Ca3Ga2Ge3O12 (Ia-3d) / r²SCANh / ε_s 10
ullmannite-type BiIrTe / AMSET without the carriers' screening of phonons (r²SCAN's bands fitted to HSE06's, with spin-orbit coupling) / n-type Seebeck coefficient S (10¹⁹ cm⁻³, 600 K, AMSET) -491 μV/K / 1/τ_POP (electrons, pure crystal, 600 K) 31.3 per ps / fraction of electron scattering due to polar phonons in the pure crystal at 600 K 87 % / n-type electrical conductivity from AMSET at a carrier density of 10¹⁹ cm⁻³ and T = 600 K 86 S/cm
Cs2BaBr4 (I-42d) / r²SCAN+rVV10 / G 9 GPa / elastic modulus 23 GPa
CuBe2GaS4 (I-42m), temperature: 300, mass of: S, mass: 79.0 / Boltzmann equation in r²SCAN, with S's mass set to 79 / r2SCAN Boltzmann-transport lattice thermal conductivity κ_lat at 300 K, averaged over x, y and z, with the mass of one element artificially changed 20.93 W/m·K / lattice thermal conductivity along the most conductive direction at 300 K (BTE, r2SCAN, atomic mass of one element changed) 21.76 W/m·K / lattice thermal conductivity along the least conductive direction at 300 K (BTE, r2SCAN, one element's atomic mass modified) 19.25 W/m·K / r2SCAN-BTE phonon thermal conductivity anisotropy factor (highest/lowest direction) at 300 K after changing the atomic mass of one element 1.13 / mean phonon thermal conductivity of the isotopically pure crystal at 300 K from the Boltzmann transport equation in r2SCAN, with the mass of one element altered 21.35 W/m·K / average frequency-normalised phonon broadening at 300 K from Boltzmann transport in r2SCAN with a modified mass for one element 0.94 %
BiSnSbO6 (No. 149) / r2SCAN / largest eigenvalue of κ_lat (r2SCAN, phonon BTE, T = 300 K) 6.51 W/m·K
Ti3TaC4 (No. 221) / r²SCAN, from the Fermi surface / ⟨ħω_p⟩ 5.22 eV
TlBa5I4 (No. 87) / r2SCAN / ρ_calc 5.16 g/cm^3 / energy relative to competing phases -9 meV per atom / atomisation energy per atom 3.15 eV/atom / D(E_F) 0.33 per eV per atom
Zr2InN (P63/mmc) / phonons alone in r²SCAN, at 300 K / electron MFP at 300 K (r²SCAN, incl. SOC correction if any) 6.5 nm / resistivity due to electron-phonon scattering at 300 K 30.89 μΩ cm